Simulation summary

r²SCAN+rVV10 run on zinc-blende-type GaN alloyed with Zn and Sn at cation fractions of 16.7% and 16.7%, respectively, 0 GPa, Ga32Zn8Sn8N48 quasirandom supercell, single configuration finished: effective coordination number of Ga = 4.0, mean bond length of Ga = 1.950 Å, effective coordination number of Sn = 4.0, mean bond length of Sn = 2.056 Å, effective coordination number of Zn = 4.0, mean bond length of Zn = 2.027 Å
r²SCAN+rVV10 run on Hf0.5Zr0.5O2 + 12.5 at.% Ga (cation basis), orthorhombic Pbca, antipolar, with 3.12% of O sites empty to balance the dopant charge, epitaxially strained to the (001) plane of the polar phase at +2% biaxial strain, in its own lowest-energy orientation, single Hf14Zr14Ga4O62 SQS finished: effective coordination number of Ga = 5.5, mean bond length of Ga = 2.028 Å, effective coordination number of Hf = 6.4, mean bond length of Hf = 2.130 Å, effective coordination number of Zr = 6.6, mean bond length of Zr = 2.157 Å
r²SCAN+rVV10 run on wurtzite GaN alloyed with Zn and Ge at 12.5% and 12.5% of the cation sites, respectively, 0 GPa, Ga36Zn6Ge6N48 quasirandom supercell, single configuration finished: effective coordination number of Ga = 3.9, mean bond length of Ga = 1.940 Å, effective coordination number of Ge = 3.9, mean bond length of Ge = 1.879 Å, effective coordination number of Zn = 4.0, mean bond length of Zn = 2.011 Å